First-principles data

Calculations on the reaction CH3OH* → CH3O* + H* on Ru(0001) precovered with 1.3 cod per nm² (1.59 nm² cell, cod: 1,5-cyclooctadiene) with harmonic transition-state theory on rev-vdW-DF2 (remark: this method missed its lab check on clean surfaces' barriers; any barrier to entering the layer is left out) yield a log10(reaction probability per collision from the gas) at 300 °C, site blocking by the layer ignored of -1.6.
Calculations on vanadium (V, which isn't a vacancy) on Si's site in 4H-SiC (space group P63mc) (4H polytype, charge 0, spin 1/2, on the quasi-cubic site of Si, about Cs symmetry) with DD-PBE0 on HSE06 geometries yield an integrated spin density summed over all C sites of -0.05 electrons, an integrated spin density summed over all Si sites of 0.07 electrons and an integrated spin density summed over all V sites of 0.98 electrons.
With r2SCAN on HSE06 geometries, we obtain for a Rh_C center in diamond (carbon) (charge 0, spin 1/2, about C3v symmetry, nucleus: C with 4 C at 1.48 to 1.55 Å, 4.34 Å from the atom with the most spin, mean of 3 alike) (remark: in a test radical the isotropic part was over 25% off the all-electron value) an isotropic HFCC for ¹³C of 11.3 MHz and an axial component b of the carbon-13 hyperfine tensor (A∥ = a + 2b) of 1.55 MHz.
Calculations on interstitial O next to interstitial O in InGaZnO4 (space group P2/m) (with its cations ordered, net spin 1 μB at charge -1 and 0 μB at charge -2) with DD-r2SCAN + one-dimensional multiphonon theory with HSE06 coupling (remark: one charge is never the lowest (negative U); the pair isn't bound at some charges; from an extrapolated curve; other routes probably dominate; such values missed their lab check badly, and real capture can be far faster) yield a direct NMP hole capture cross section, 300 K, charge state -2 of 9.5e-19 cm².